Computed values

According to ωB97M-V//ωB97X-D3(BJ), the gas-phase reaction of RhF6 with CH3CH(CH3)OH to form Rh(CH3CH(CH3)O)F5 by proton transfer and HF elimination has an Eckart tunneling factor at the highest transition state at 100 °C, quartet path of 1, an Eckart tunneling factor at the highest transition state at 200 °C, quartet path of 1, an Eckart tunneling factor at the highest transition state at 300 °C, quartet path of 1 and an Eckart tunneling factor at the highest transition state at 400 °C, quartet path of 1.

At the PBEsol ΔSCF on r2SCAN+rVV10 geometries level, a Si atom (in Cl3Si; bonded to 3 Cl, and to O of the surface) of reacted SiHCl3 (split into Cl3HOSi (with OH from the slab, with no bond to the surface) and H (on Ge)) on germanium (100) surface (2×1) whose dimers each carry one hydrogen atom and one OH group, with all the groups on the same side of the row (at a coverage of 0.78/nm²) (remark: its lab check passed, but had no case like this; other products may be lower) shows a binding energy E_b of the silicon 2p3/2 level with respect to the vacuum level of the surface without adsorbates (calibrated to one measured line) of 108.05 eV.

According to r²SCAN, an ordered alloy with Si on 1 of 8 Ga sites in GaAs in F-43m (neutral Ga7SiAs8 cell of symmetry F-43m, in shear on (111) along [11-2], other stresses relaxed) has an E_strain at shear strain γ = 42% of 211.1 meV atom⁻¹, an E_strain at shear strain γ = 43.8% of 225.9 meV atom⁻¹ and an E_strain at shear strain γ = 44.6% of 233.3 meV atom⁻¹.

At the HSE06 level, Sn on Si's site next to interstitial F in α-quartz SiO2 in P3221 (in its lowest form at each charge) (remark: not checked against measurements) shows a ΔE_f (q = -1, E_F = E_VBM) at a hydrostatic volume change ΔV/V_0 = -1.5% of 122 meV, a ΔE_f (q = -1, E_F = E_VBM) at a hydrostatic volume change ΔV/V_0 = +1.5% of -122 meV, a formation enthalpy change of the defect in charge state -1 with -2% equibiaxial strain in the (001) plane, Fermi energy at the valence-band edge of 398 meV, an E_form(ε = -1%) − E_form(ε = 0), uniaxial σ ∥ [100], q = -1, E_F = E_V, lowest-energy orientation of 75 meV and an E_form(ε = +1%) − E_form(ε = 0), uniaxial σ ∥ [100], q = -1, E_F = E_V, lowest-energy orientation of -154 meV.